compound & space group & functional & remark & energy of mixing from V2WSi6 and V2WGe6 in the C222 structure [meV/atom] \\
\hline
V2WSiGe5 & P1 & vdW-DF3-opt1 & doubtful: it includes the strain energy of another functional's geometry & 15.34 \\